According to r2SCAN, VFe4Ge (space group No. 12) has a states at the Fermi level of 0.62 per eV per atom.

According to r²SCAN+rVV10, Ca2GeBr6 (space group P-31m) has an electrons per atom (filled shells, Ge 4s) of 2.0, a band centre from the valence band top (filled shells, Ge 4s) of -6.03 eV, an electrons per atom (filled shells, Ge 4p) of 1.6, an electrons per atom (filled shells, Br 4p) of 5.6 and a band centre from the valence band top (filled shells, Br 4p) of -2.12 eV.

According to r2SCAN, BaCaCd2F8 (space group No. 47) has a volume of 15 Å³/atom.

At the r2SCAN level, NaMoO3(IO3) (space group P21) shows a volume of 15 Å³/atom.

At the r2SCAN level, WIrB4 (space group P-6m2) shows a mean Bader charge (W) of 1.00 e, a mean Bader charge (Ir) of -0.14 e and a mean Bader charge (B) of -0.21 e.

According to r2SCAN, TiPd2Ag (space group P4/mmm) has an elastic constant (C11) of 189 GPa, an elastic constant (C12) of 175 GPa, an elastic constant (C13) of 121 GPa, an elastic constant (C33) of 218 GPa, an elastic constant (C44) of 60.4 GPa and an elastic constant (C66) of 96.9 GPa.

According to r2SCAN, inverse spinel Zn2SnO4 (space group No. 91) has a mean electron mass of 0.25 m_e. As measured, Zn2SnO4 (Fd-3m) has an electron mass of 0.23 m_e.

At the r²SCAN+U level, Li3Ni2OsO6 (space group C2/m) shows a mean Bader basin volume (Li) of 3.0 Å³, a mean Bader basin volume (Ni) of 8.5 Å³, a mean Bader basin volume (Os) of 10.5 Å³ and a mean Bader basin volume (O) of 12.2 Å³.

According to HSE06, KScIn2Cl6 (space group No. 148) has a calculated least direct gap of 4.08 eV and a calculated band gap with spin-orbit coupling of 4.08 eV.

According to HSE06, BiScS2 (space group No. 15) has a calculated band gap with spin-orbit coupling of 0.00 eV.

According to r²SCAN+U, NaFeF3 (space group Cmcm) has a mean electron mass of 0.59 m_e.

At the r²SCAN+U+rVV10 level, CuPd2Cl6 (space group No. 15) shows a mean Bader charge (Cu) of 0.93 e, a mean Bader charge (Pd) of 0.72 e and a mean Bader charge (Cl) of -0.39 e.

At the r2SCAN level, Sr2Bi2O5 (space group No. 11) shows a bulk over shear modulus of 1.76, a longitudinal sound speed of 3.66 km/s, a transverse sound speed of 2.08 km/s, a mean sound speed of 2.31 km/s, a Debye temperature of 258 K and a minimum lattice thermal conductivity of 0.61 W/(m K).

At the r2SCAN level, CsSrRhF6 (space group No. 74) shows a field gradient Vzz (Cs) of 6.24 ×10²¹ V/m², a field gradient's asymmetry (Cs) of 0.07, a quadrupole coupling size (Cs) of 0.517 MHz, a highest NQR line (Cs) of 0.111 MHz, a field gradient Vzz (Sr) of 8.19 ×10²¹ V/m² and a field gradient's asymmetry (Sr) of 0.85.

At the r2SCAN level, Ti3PdPt2In2Al (space group No. 38) shows a plasma frequency of 2.51 eV, a rms Fermi velocity of 4.54 ×10⁵ m/s, a resistivity times mean free path of 37.2 ×10⁻¹⁶ Ω m², a lowest plasma frequency of 0.32 eV, a highest plasma frequency of 4.30 eV and a resistivity times mean free path along best axis of 12.8 ×10⁻¹⁶ Ω m².

At the r²SCAN+rVV10 level, GdScH2Br4 (space group No. 187) shows a quadrupole coupling size (Sc) of 8.71 MHz and a highest NQR line (Sc) of 1.87 MHz.